Calculated properties

- α-cristobalite SiO2(101) with 4.9 single silanols per nm², band of the skeletal bend at CH bonded to two C and Hf (mixed with the bend of CH bonded to two C and Hf; skeletal bend at Hf bonded to five C and three O; the higher in wavenumber of 2 such; 2 modes per cell) at the reacting site before the step O-Hf(C5H5)(OH)2* + H2O → O-Hf(OH)3* + CpH (earlier: HfCp(NMe2)3 binds at O-H and loses NMe2 as HNMe2, then H2O replaces the grafted group's NMe2 with OH, releasing HNMe2 (twice)), 1.6 nm² cell: r2SCAN+rVV10 (remark: such values missed their lab check in r2SCAN+rVV10) ω_harm (lowest mode of the band) 858 cm^-1, harmonic wavenumber of the highest mode in the band 862 cm^-1
- ligand-exchange pathway from Ti(CH3)Cl3 + Al(C2H5)3 to Ti(C2H5)(CH3)Cl2 + Al(C2H5)2Cl in the gas phase: r2SCAN-D4 on a saddle from the learned potential OrbMol-v2 (remark: not checked against measurements; DFT didn't confirm this saddle) TS electronic energy relative to the isolated reactants (singlet surface, step 2 of 2) -16.2 kJ mol⁻¹
- c-BN, C_{N}–H_{i} pair, charge -1, spin 1/2, about Cs symmetry, nucleus: C with 4 B at 1.52 to 1.56 Å, part of the defect, 1.52 Å from the atom with the most spin: r2SCAN on HSE06 geometries (remark: this charge is never the stable one; in a test radical the isotropic part was over 25% off the all-electron value) ¹³C Fermi contact term a -12.0 MHz, b(¹³C) (where A∥ = a + 2b) 3.03 MHz
- bare Al(111) surface, reaction Cu(acac)2 → Cu(acac)* + acac* (dissociative adsorption), 1.10 nm² cell: r2SCAN+rVV10 (remark: not checked against measurements) overall reaction energy, from the separated reactants to the product -3.19 eV, best-site reaction energy, separated reactants to product (best of the sites found) -3.42 eV
- wz-GaN with a cation-site Nd concentration of 25%, stress-free, one quasi-random Ga36Nd12N48 cell, lowest unconstrained path found for polarization reversal in 48 formula units: r2SCAN+rVV10 (remark: the saddle is unconfirmed; 4f levels left out) transition-state volume per cation 26.84 Å^3, c/a ratio in the transition-state geometry 1.625, calculated bandgap energy (at the transition state) 1.70 eV
- gaseous PdOF, name: fluorooxopalladium: G0W0@ωB97X-D3(BJ)//ωB97X-D3(BJ) (remark: not checked against measurements) negative of the energy of occupied level 7 relative to vacuum, counted from the highest, degenerate levels grouped 13.9 eV, negative of the energy of occupied level 8 relative to vacuum, counted from the highest, degenerate levels grouped 14.2 eV, negative of the energy of occupied level 9 relative to vacuum, counted from the highest, degenerate levels grouped 15.7 eV, negative of the energy of occupied level 10 relative to vacuum, counted from the highest, degenerate levels grouped 16.4 eV, negative of the energy of occupied level 11 relative to vacuum, counted from the highest, degenerate levels grouped 17.2 eV, negative of the energy of occupied level 12 relative to vacuum, counted from the highest, degenerate levels grouped 28.4 eV
- m-HfO2, Si_{Hf}–Y_{Hf} pair, charge 0, spin 1/2, about C1 symmetry, nucleus: O with 3 Hf at 2.05 to 2.13 Å, 2.72 Å from the atom with the most spin: r2SCAN on HSE06 geometries (remark: a lower, rearranged state exists; in a test radical the isotropic part was over 25% off the all-electron value) a_iso(¹⁷O) -4.70 MHz, axial component of the ¹⁷O hyperfine tensor, (A∥ − A_iso)/2 -3.49 MHz
- TaN in P-6m2, I trapped at a vacancy of N, I next to 6 Ta and 8 N, including the vacancy's formation, I taken from HI with release of H2, removed N referred to the pure element: RPBE on rescaled r2SCAN geometries (remark: not checked against measurements; the small cell strains the trapped impurity, raising its energy) energy of solution ΔE_sol (ZPE not included) 11.95 eV, zero-point-corrected dissolution energy (zero-point term from r²SCAN) 12.00 eV